First-principles data

formula & symmetry & case & observed & theory & remark & result \\
\hline
TaMo5 & #10 & - & - & r2SCAN & - & cell parameter a 4.480 Å; lattice constant b 4.486 Å; unit-cell parameter c 5.269 Å; calculated density 11.45 g/cm^3; nearest-neighbor distance averaged over all atoms 2.735 Å; mean Ta–neighbor distance (8 nearest neighbors) 2.758 Å \\
NaRbBi2S4 & #5 & - & - & PBEsol & - & electron effective mass 0.47 m0 \\
Sb3AlPAs3 & R3m & - & - & LDA & without LO-TO splitting & highest-frequency Γ mode without LO–TO splitting 391 cm^-1 \\
In2Al2NAs3 & P3m1 & - & - & PET-MAD-S 1.6 (machine-learned potential) & - & V/N 22.2 A^3/atom \\
BAl4As4Sb & I-4m2 & +4.5% shear strain between [100] and [001] & - & HSE06 & - & lowest optical phonon frequency at Γ (imaginary shown as negative) 60.71 cm^-1 \\
Ag2CdGeSe3S & Cm & - & - & TASK & - & calculated band-gap energy 1.05 eV \\
MgHgBe2Te4 & #156 & - & - & GW (G0W0@HSE06) & - & calculated band-gap energy 1.95 eV \\
Ru2AlNi & #25 & - & - & MS1 & - & calculated band-gap energy 0.00 eV \\
CrCu3As2 & #115 & - & - & HSE06 & - & net magnetization 0.52 μ_B/atom \\
InS & #216 & - & InS (Pnnm): formation enthalpy -33 kcal/mol, or -0.716 eV/atom (298 K) & RPA@r2SCAN & - & formation energy per atom -0.31 eV per atom \\
CF5NS2 & #2 & - & - & r2SCAN+D3(BJ) & - & calculated band-gap energy 3.57 eV \\
LiGaTe2 & P-4m2 & - & - & PET-MAD-S 1.6+D3(BJ) (machine-learned potential) & - & formation energy per atom -0.73 eV per atom \\